Computed values

HfO2 [Pca21], Al on Hf's site next to Ta on Hf's site, charge -1, spin 1/2, about C1 symmetry, nucleus: O with 1 Al at 2.04 Å, 2 Hf at 2.15 to 2.28 Å and 1 Ta at 2.26 Å, 2.26 Å from the atom with the most spin
functional: r2SCAN on HSE06 geometries
remark: the electron may be partly the host's own
quadrupole coupling eQVzz/h of ¹⁷O: -1.23 MHz
net spin on the atom (in its Voronoi cell): 0.037 electrons

zircon-type ZrSiO4, V_{O}-V_{O} associate, charge -1, spin 1/2, about C2 symmetry, nucleus: O with 1 Si at 1.68 Å and 2 Zr at 2.16 to 2.21 Å, 4.41 Å from the atom with the most spin, mean of 2 alike
functional: r2SCAN on HSE06 geometries
remark: this charge is never the stable one
quadrupole coupling eQVzz/h of ¹⁷O: -2.49 MHz
net spin on the atom (in its Voronoi cell): -0.001 electrons

HfZrO4 [Pc], H_{i}-Al_{Zr} associate, polar orthorhombic phase, Hf and Zr in alternate (001) planes, charge -1, spin 1/2, about C1 symmetry, nucleus: O with 2 Zr at 2.11 to 2.30 Å and 2 Hf at 2.13 to 2.17 Å, 2.3 Å from the atom with the most spin
functional: r2SCAN on HSE06 geometries
remark: this charge is never the stable one
quadrupole coupling eQVzz/h of ¹⁷O: -1.06 MHz
net spin on the atom (in its Voronoi cell): 0.078 electrons

hexagonal La2O3 [P-3m1], interstitial O next to interstitial O, charge -1, spin 1/2, about C1 symmetry, nucleus: O with 1 O at 1.44 Å and 4 La at 2.47 to 3.11 Å, part of the defect, 5.64 Å from the atom with the most spin
functional: r2SCAN on HSE06 geometries
remark: this charge is never the stable one
quadrupole coupling eQVzz/h of ¹⁷O: -17.7 MHz
net spin on the atom (in its Voronoi cell): 0.000 electrons

hafnon (HfSiO4), Zn_{Hf} defect, charge -1, spin 1/2, about Cs symmetry, nucleus: O with 1 Si at 1.57 Å and 1 Hf at 2.09 Å, 2.54 Å from the atom with the most spin
functional: HSE06
remark: this charge is never the stable one; the sign means little, as η is near 1
quadrupole coupling eQVzz/h of ¹⁷O: 3.26 MHz
field-gradient asymmetry η: 0.92

beta-Ga2O3 [C2/m], Ti_{Ga}-Li_{Ga} associate, charge +2, spin 3/2, on the Ga site with 4 O at a mean 1.84 Å and the Ga site with 6 O at a mean 2.00 Å, about Cs symmetry, nucleus: O with 3 Ga at 1.86 to 1.99 Å, 4.9 Å from the atom with the most spin, mean of 2 alike
functional: r2SCAN on HSE06 geometries
remark: the ground state is unsure
quadrupole coupling eQVzz/h of ¹⁷O: 2.47 MHz
net spin on the atom (in its Voronoi cell): 0.175 electrons

MgO, H_{i}-Ti_{Mg} associate, charge 0, spin 1/2, about Cs symmetry, nucleus: O with 6 Mg at 2.03 to 2.19 Å and 1 H at 2.04 Å, 3.65 Å from the atom with the most spin
functional: r2SCAN on HSE06 geometries
quadrupole coupling eQVzz/h of ¹⁷O: 0.84 MHz
net spin on the atom (in its Voronoi cell): -0.008 electrons

rutile TiO2 [P42/mnm], Ru on Ti's site, charge +1, spin 3/2, about D2h symmetry, nucleus: O with 3 Ti at 1.94 to 1.99 Å, 4.57 Å from the atom with the most spin, mean of 8 alike
functional: r2SCAN on HSE06 geometries
remark: the sign means little, as η is near 1
quadrupole coupling eQVzz/h of ¹⁷O: 1.21 MHz

rutile GeO2, V_{O}-Ga_{Ge} associate, charge 0, spin 1/2, about Cs symmetry, nucleus: O with 3 Ge at 1.86 to 1.91 Å, 1.91 Å from the atom with the most spin
functional: r2SCAN on HSE06 geometries
remark: this charge is never the stable one
quadrupole coupling eQVzz/h of ¹⁷O: 7.89 MHz
net spin on the atom (in its Voronoi cell): 0.049 electrons

low quartz (SiO2), Zr_{Si}-Hf_{Si} associate, charge -1, spin 1/2, about C1 symmetry, nucleus: O with 1 Hf at 1.92 Å and 1 Zr at 1.98 Å, 1.98 Å from the atom with the most spin
functional: HSE06
remark: a lower, rearranged state exists; the sign means little, as η is near 1
quadrupole coupling eQVzz/h of ¹⁷O: 1.31 MHz
field-gradient asymmetry η: 0.93

alpha-Al2O3, Zn_{Al}-C_{O} associate, charge +2, spin 1/2, about C1 symmetry, nucleus: O with 1 C at 1.41 Å and 2 Al at 1.88 to 1.98 Å, 1.41 Å from the atom with the most spin
functional: r2SCAN on HSE06 geometries
quadrupole coupling eQVzz/h of ¹⁷O: -7.98 MHz
net spin on the atom (in its Voronoi cell): 0.079 electrons

ZnO, Rh_{Zn} defect, charge +1, spin 1, about C3v symmetry, nucleus: O with 4 Zn at 1.96 to 1.98 Å, 4.97 Å from the atom with the most spin, mean of 6 alike
functional: r2SCAN on HSE06 geometries
quadrupole coupling eQVzz/h of ¹⁷O: -0.25 MHz
net spin on the atom (in its Voronoi cell): 0.006 electrons

Si2N2O [Cmc21], O_{N}-N_{O} associate, charge -1, spin 1/2, about C1 symmetry, nucleus: O with 2 Si at 1.62 to 1.67 Å, part of the defect, 2.87 Å from the atom with the most spin
functional: r2SCAN on HSE06 geometries
remark: this charge is never the stable one
quadrupole coupling eQVzz/h of ¹⁷O: -4.84 MHz
net spin on the atom (in its Voronoi cell): 0.000 electrons

monoclinic ZrO2, Ti_{Zr}-C_{O} associate, charge +1, spin 1/2, on the O site with 3 Zr at a mean 2.09 Å, about C1 symmetry, nucleus: O with 3 Zr at 2.04 to 2.15 Å, 2.85 Å from the atom with the most spin
functional: r2SCAN on HSE06 geometries
remark: this charge is never the stable one
quadrupole coupling eQVzz/h of ¹⁷O: 0.57 MHz
net spin on the atom (in its Voronoi cell): 0.033 electrons

tetragonal SrTiO3 [I4/mcm], Na on Sr's site next to Sc on Ti's site, charge -1, spin 1/2, about C1 symmetry, nucleus: O with 2 Ti at 1.92 to 2.01 Å and 2 Sr at 2.65 to 2.71 Å, 2.7 Å from the atom with the most spin
functional: r2SCAN on HSE06 geometries
remark: this charge is never the stable one; some of the distortion may be the host's own
quadrupole coupling eQVzz/h of ¹⁷O: -1.36 MHz
net spin on the atom (in its Voronoi cell): 0.049 electrons